Simulation summary

1. Cu3As0.75Fe0.25S4 (I-42m, no. 121), random substitutional alloy: r²SCAN mean abs. μ_spin in Fe spheres 3.28 Bohr magnetons
2. α-Al2O3 (R-3c, no. 167), Cl_O-V_Al complex: HSE (remark: Cl_O–v_Al(+2) can rearrange into a lower defect; Cl_O–v_Al can rearrange into a lower defect; the host may rearrange around v_Al(+1); v_Al can rearrange into a lower defect) binding energy of the complex (> 0 is attractive) for (Cl_O–V_Al)^{••} formed from Cl_O^{•} + V_Al^{•} 2.81 eV
3. V0.5Mn0.5O2 (P42/mnm, no. 136), random substitutional alloy: r²SCAN+U average first-neighbour V–O interatomic distance 1.92 Å, average first-neighbour Mn–O interatomic distance 1.90 Å
4. baddeleyite (ZrO2), Ru_Zr defect: DD-RSH-CAM trap level Et − Ev (3−/4−) 5.82 eV, trap depth Ec − Et (3−/4−) 0.45 eV
5. LaSi3N5 (P212121), (100) surface, ending in La (out of La2Si6) over N (out of 3 N), N, 2 N (out of 3 N), N, LaSi6 (out of La2Si6) and N, from the bulk band edges: HSE ionisation energy 5.0 eV
6. BaSrCa2Te4 (P2/m), (31-1) surface, ending in SrCaTe2 (out of BaSrCa2Te4) over BaSrCa2Te4 and, on the other side, ending in BaCaTe2 (out of BaSrCa2Te4) over BaSrCa2Te4: r²SCAN+rVV10 surface energy γ̄ (mean of top and bottom surfaces) 0.61 J m-2, mean tensile surface stress averaged over in-plane directions 0.4 N/m
7. TiP-type HfP (P63/mmc), (10-10) surface, ending in P (out of Hf2P) over 2 Hf (out of Hf2P) and 2 P: r²SCAN vacuum work function 4.1 eV
8. tetragonal Fe2DyGe2(103) (I4/mmm, no. 139), Fe-terminated, with Ge beneath: r²SCAN mean of the two principal surface stresses (tension positive) 0.8 N/m
9. B1 YN(210), YN-terminated, with YN beneath, from the bulk band edges: r²SCAN CBM depth below vacuum 2.8 eV
10. tetragonal Pd5MgSc4 (P4/mmm, no. 123), V_Mg^{×} defect, Mg-rich: r²SCAN formation energy before relaxation 2.06 eV, change in net magnetic moment 0.0 Bohr magnetons
11. tetragonal GaInN2 (I-42d, no. 122): r²SCAN enthalpy of formation -0.3 eV atom⁻¹
12. Sr2CdWO6 (P21/c), (010) surface, ending in O over O, from the bulk band edges: r²SCAN ionisation energy 6.5 eV